Computed values

Compound	Symmetry	Case	Functional	Volume per atom [Å3/atom]
Ga5Al2SbAs6	R3m	+2% uniaxial strain along [11-20]	HISS+SOC	23.5